First-principles data

AlScLa2O6 (space group No. 123) / GGA-PBE / mean electron mass: 0.66 electron masses
Heusler AlCo2V / r²SCAN / volume: 11.7 Å³ per atom
ordered GeS0.25Se0.75 (space group No. 26), uniaxial strain ε = -3% along [100] / rev-vdW-DF2 / longest distance from Se to its first shell of neighbours: 2.615 Å / mean transverse strain: 1.490 %
Cd2PI (space group No. 156), uniaxial strain ε = +3% along [11-20] / LDA / energy relative to the unstrained cell: 3.799 meV/atom / uniaxial stress, positive in tension: 1.466 GPa